lanthanum tin telluride LaSnTe₃ (P-31m, No. 162); MGGAC; conduction-band effective mass 0.62 m_0
CaLaAuSSe2 (Cmcm); r²SCAN; conduction-band effective mass 0.26 m_0
Al5PAs3Sb (C2), C2 order with 50% unlike pairs; r²SCAN; conduction-band effective mass 0.37 m_0
RhPS (Pmn2₁, No. 31); revTPSS; conduction-band effective mass 0.50 m_0